First-principles data

1. KNiRhF6 (space group No. 216): r²SCAN+U mass density 4.15 g cm⁻³, energy relative to competing phases 46 meV atom⁻¹
2. KIrTe2 (space group No. 166): GGA-PBE mass density 7.00 g cm⁻³, cohesive energy (E_coh) 3.77 eV per atom
3. CoRuF6 (space group No. 148): r2SCAN meta-GGA mass density 4.59 g cm⁻³, cohesive energy (E_coh) 4.13 eV per atom
4. LaFeSi (space group P4/nmm): r2SCAN meta-GGA mass density 5.97 g cm⁻³, energy relative to competing phases 62 meV atom⁻¹, cohesive energy (E_coh) 4.90 eV per atom, electronic DOS g(EF) 0.74 per eV per atom
5. FeTaV2O8 (space group P2/m): r²SCAN+U mass density 6.11 g cm⁻³, energy relative to competing phases 21 meV atom⁻¹
6. Ag5NiCl12 (space group No. 2): r²SCAN+U mass density 3.88 g cm⁻³, energy relative to competing phases 22 meV atom⁻¹
7. antimony sulfide iodide (space group No. 11): r²SCAN+D4 mass density 4.89 g cm⁻³; vs expt.: SbSI (Pnma): density = 5.33 g/cm³ (308 K, X-ray)
8. AlCl2F (space group Immm): r²SCAN+rVV10 mass density 2.71 g cm⁻³, energy relative to competing phases 22 meV atom⁻¹, cohesive energy (E_coh) 4.32 eV per atom
9. ScPt2Zn (space group No. 225): GGA-PBE mass density 12.79 g cm⁻³, cohesive energy (E_coh) 4.99 eV per atom, electronic DOS g(EF) 0.50 per eV per atom
10. FeCrVO7 (space group No. 2): r²SCAN+U mass density 3.27 g cm⁻³, energy relative to competing phases -8 meV atom⁻¹
11. cuprous chloride (space group No. 147): r2SCAN meta-GGA mass density 4.03 g cm⁻³, cohesive energy (E_coh) 3.17 eV per atom; vs expt.: CuCl (F-43m): cohesive energy = 143 kcal/mol (four-coordinate structure); CuCl (phase not stated): density = 4.14 g/cm³ (cubic crystals)
12. Tl2AlF5 (space group No. 123): r2SCAN meta-GGA mass density 7.08 g cm⁻³, energy relative to competing phases 64 meV atom⁻¹, cohesive energy (E_coh) 4.38 eV per atom
13. RbBaRuO4 (space group No. 129): r2SCAN meta-GGA mass density 5.94 g cm⁻³, energy relative to competing phases 7 meV atom⁻¹, cohesive energy (E_coh) 4.80 eV per atom
14. LiGaGe (space group P63mc): r2SCAN meta-GGA mass density 4.85 g cm⁻³, energy relative to competing phases 9 meV atom⁻¹, cohesive energy (E_coh) 3.08 eV per atom; vs expt.: density = 4.84 g/cm³ (hexagonal, from lattice constants)
15. Co5Se4 (space group No. 99): r2SCAN meta-GGA mass density 6.32 g cm⁻³, cohesive energy (E_coh) 3.89 eV per atom, electronic DOS g(EF) 0.162 per eV per atom
16. LiCaAgC4 (space group No. 1): r2SCAN meta-GGA mass density 3.12 g cm⁻³, energy relative to competing phases 387 meV atom⁻¹, cohesive energy (E_coh) 5.05 eV per atom
17. LiBaCl3 (space group No. 63): r²SCAN+rVV10 mass density 3.46 g cm⁻³, energy relative to competing phases 40 meV atom⁻¹, cohesive energy (E_coh) 4.18 eV per atom
18. magnesium dihydroxide (space group No. 43): vdW-DF-cx mass density 2.63 g cm⁻³; vs expt.: Mg(OH)2 (brucite, P-3m1): density = 2.36 g/cm³
19. Ca2PbSnO6 (space group No. 146), ISPIN = 1: r2SCAN meta-GGA mass density 6.00 g cm⁻³, cohesive energy (E_coh) 4.95 eV per atom
20. manganese(II) niobate (space group No. 136): r²SCAN+U mass density 5.27 g cm⁻³, energy relative to competing phases 39 meV atom⁻¹; vs expt.: MnNb2O6 (columbite, Pbcn): density = 5.27 g/cm³ (X-ray density)
21. CoPt2 (space group Immm): r2SCAN meta-GGA mass density 17.65 g cm⁻³, energy relative to competing phases 51 meV atom⁻¹, cohesive energy (E_coh) 5.46 eV per atom, electronic DOS g(EF) 0.66 per eV per atom
22. RbAu2Br7 (space group C2): r²SCAN+rVV10 mass density 5.04 g cm⁻³, cohesive energy (E_coh) 2.40 eV per atom
23. Li2PtAl (space group No. 216): r²SCAN+rVV10 mass density 7.27 g cm⁻³, energy relative to competing phases -19 meV atom⁻¹, cohesive energy (E_coh) 3.97 eV per atom, electronic DOS g(EF) 0.33 per eV per atom
24. TlYF6 (space group P-6m2): optB86b-vdW mass density 7.20 g cm⁻³, energy relative to competing phases 76 meV atom⁻¹